DFT results

Sn replacing Ta (SnTa) in a sheet of PtTa2Se6 (1/6 substitution) was studied in PBEsol (remark: doubtful), where its ΔE_sub equals 3.05 eV.

Cl replacing Se (ClSe) (site 4 of 7) in Hf3Ta2S3Se7 (P3m1) (1/21 substitution) was studied in HSE06+D3(BJ), where its ΔE_sub equals -0.42 eV.

Within revTPSS, Sn replacing Al (SnAl) (next to 3 Mg and 6 Y) in MgYAl (P31m) (1/9 substitution) (remark: doubtful: it includes the strain energy of another functional's geometry) is found to have a ΔE_sub of -1.04 eV.

Zr replacing Ti (ZrTi) in Ti2WAl (Fm-3m) (1/16 substitution) was studied in SevenNet-0 (machine-learned potential), where its ΔE_sub equals 0.47 eV.

Within r²SCAN+rVV10, Mg replacing Zn (MgZn) (site 1 of 3) in Hg2Zn3Se3Te2 (Cm) (1/9 substitution) (remark: doubtful: it includes the strain energy of another functional's geometry) is found to have a ΔE_sub of -0.91 eV.

Ga substituting for Pt in HfIrPtNi (Pmmm) (1 in 8) was studied in PET-OMat-S (machine-learned potential), where its ΔE_sub equals 0.53 eV.

Bi replacing Te (BiTe) (next to 3 Ti) in TiPtTe4 (P-3m1) (1/16 substitution) was studied in rVV10, where its ΔE_sub equals 1.02 eV.

Ba replacing Mg (BaMg) (6-fold site) in Mg3Nb6O11 (P-3m1) (1/6 substitution) was studied in r²SCAN+D3(BJ)-ATM, where its ΔE_sub equals 2.98 eV.

Pb substituting for Mg in Mg2Sc2Au3Zn (P-4m2) (1 in 8) was studied in r²SCAN+SOC (remark: doubtful: it includes the strain energy of another functional's geometry), where its ΔE_sub equals 1.01 eV.

Sr replacing Y (SrY) in YAg2Si2 (I4/mmm) (1/5 substitution) was studied in HSE06, where its ΔE_sub equals 0.83 eV.

Ta replacing Sc (TaSc) in LaSc2Ga2 (I4/mmm) (1/10 substitution) was studied in r2SCAN, where its ΔE_sub equals 1.21 eV.

Within N12, N substituting for B in AlB2-type VB2 (P6/mmm) (1 in 16) is found to have a ΔE_sub of 3.94 eV.

Within HSE06, Mg replacing Nb (MgNb) in CrB-type NbB (Cmcm) (1/14 substitution) is found to have a ΔE_sub of 2.83 eV.

O replacing N (ON) in Mn3N2 (P4/mmm) (1/16 substitution) was studied in r2SCAN, where its ΔE_sub equals -1.96 eV.

Sn replacing Sb (SnSb) (site 2 of 8) in ordered Ga0.625Al0.375Sb (Cm) (1/24 substitution) was studied in r²SCAN+D3(BJ)-ATM (remark: doubtful), where its ΔE_sub equals 0.77 eV.

Within PBEsol, Bi substituting for Zr in BaZrO3 (I4/mcm) (1 in 8) (remark: doubtful) is found to have a ΔE_sub of 8.07 eV.

Within LDA, Ca replacing Mg (CaMg) (next to 8 Pt and 4 Zn) in ordered Mg0.75Zn0.25Pt (C2/m) (1/12 substitution) (remark: doubtful: it includes the strain energy of another functional's geometry) is found to have a ΔE_sub of 0.64 eV.

In replacing Cd (InCd) in CdZn3Se3Te (R3m) (1/4 substitution) was studied in PET-MAD-S 1.6 (machine-learned potential), where its ΔE_sub equals 0.46 eV.

Within HSE06, Sn substituting for In in La2InBi5 (Cmmm) (1 in 4) is found to have a ΔE_sub of 0.07 eV.

Within r²SCAN+SOC, Cd replacing Hg (CdHg) (site 2 of 2) in ordered Hg0.6Zn0.4Te (C2) (1/9 substitution) (remark: doubtful: it includes the strain energy of another functional's geometry) is found to have a ΔE_sub of -0.65 eV.

Sb replacing Sn (SbSn) in Ca4Sn3GeN8 (R-3m) (1/6 substitution) was studied in PBEsol, where its ΔE_sub equals 1.75 eV.

Within vdW-DF2, Nb replacing Cu (NbCu) in spinel GeCu2O4 (I41/amd) (1/8 substitution) (remark: doubtful: it includes the strain energy of another functional's geometry) is found to have a ΔE_sub of -6.35 eV.

Within HSE06, Ag replacing Mg (AgMg) in Mg2PdBi (P4/mmm) (1/16 substitution) is found to have a ΔE_sub of 0.60 eV.

V substituting for Al in Ti2AlC MAX phase (P63/mmc) (1 in 8) was studied in r2SCAN, where its ΔE_sub equals 1.71 eV.